[DFT (r2SCAN)] interstitial B at the coincidence interface of tetragonal MoSi2(110) with Ti-terminated TiN(111), one solute atom per 0.71 nm², matched at 4:9 surface cells, rotated by 0.1°, TiN strained by 0.9% and 0.6% (remark: not checked against measurements; an idealized interface, with no sites tried inside the TiN; the conductor would break within itself first): free-surface segregation energy from an interstitial site in bulk MoSi2 (negative if bound), solute on the TiN fracture surface = -1.69 eV
[DFT (r2SCAN)] H (interstitial) at the CSL interface between MoSi2(110) (tetragonal) and TaN(0001) (WC prototype, Ta-terminated), areal solute density 1/0.71 nm⁻², commensurate 4:9 surface cells, θ = 0.1°, ε(TaN) = 2.8%, 2.5% (remark: not checked against measurements; an idealized interface, with no sites tried inside the TaN; the host has moments that may be an artifact; the conductor would break within itself first): bulk-to-free-surface segregation energy of an interstitial solute, bulk MoSi2 to MoSi2 fracture surface (negative ⇒ segregation favoured) = -1.56 eV
[DFT (r2SCAN)] interstitial N at the coincidence interface of tetragonal MoSi2(110) with Ru(0001), areal solute density 1/1.24 nm⁻², commensurate 7:19 surface cells, θ = 4.2°, ε(Ru) = 1.6%, 1.3% (remark: not checked against measurements; an idealized interface, with no sites tried inside the Ru; the conductor would break within itself first): bulk-to-free-surface segregation energy of an interstitial solute, bulk MoSi2 to MoSi2 fracture surface (negative ⇒ segregation favoured) = -4.62 eV
[r²SCAN+rVV10] interstitial O at the coincidence interface of tetragonal MoSi2(110) with two sheets of graphene, 0.71 nm² per solute atom, 4:13 coincidence of surface unit cells, 13.9° in-plane rotation, strain in graphene of 2.1% and 1.8% (remark: not checked against measurements; an idealized interface, with no sites tried inside the graphene): bulk-to-free-surface segregation energy of an interstitial solute, bulk MoSi2 to MoSi2 fracture surface (negative ⇒ segregation favoured) = -4.78 eV
[DFT (r2SCAN)] interstitial O at the metastable form of the coincidence interface of tetragonal MoSi2(110) with O-terminated α-quartz SiO2(0001), one solute atom per 1.59 nm², matched at 9:7 surface cells, rotated by 19°, SiO2 strained by 4.4% and 4% (remark: not checked against measurements; an idealized interface, with no sites tried inside the SiO2; the partner has distorted; the clean interface may be only metastable; the host has moments that may be an artifact; the conductor would break within itself first; the fracture surfaces are metastable; the bare oxygen-rich face may have a lower form): bulk-to-free-surface segregation energy of an interstitial solute, bulk MoSi2 to MoSi2 fracture surface (negative ⇒ segregation favoured) = -4.40 eV